DFT results

[RPBE//rev-vdW-DF2] Al(Me-amd)I2 adsorbed on Al/Cu-terminated η2-CuAl(001) (axes b < c < a), Me-amd: N,N'-dimethylacetamidinate (remark: the same calculation in rev-vdW-DF2 missed its lab check): adsorption energy (negative if bound) = -0.66 eV, formation energy (against Al(s), CH4(g), NH3(g), HI(g) and H2(g)) = 1.56 eV
[r2SCAN+rVV10//rev-vdW-DF2] surface-bound MoOBr3 on silicon-terminated Mo5Si3(110) (remark: the same calculation in rev-vdW-DF2 missed its lab check): adsorption energy (negative if bound) = -3.82 eV, formation energy (against Mo(s), HBr(g), H2O(g) and H2(g)) = -4.58 eV
[optB88-vdW//rev-vdW-DF2] Al(CH3)2Cl on Al/Co-terminated CoAl(110) with 3.3 preadsorbed CH2CHCH2 per nm², 0.91 nm² cell (remark: the same calculation in rev-vdW-DF2 missed its lab check on clean surfaces): adsorption energy (negative if bound) = -1.46 eV
[r2SCAN+rVV10] aniline adsorbed on hydroxylated MgO(111), with 13.1 bridging OH per nm², coverage 1.09 per nm², intact (remark: not checked against measurements): adsorption energy (negative if bound) = -0.61 eV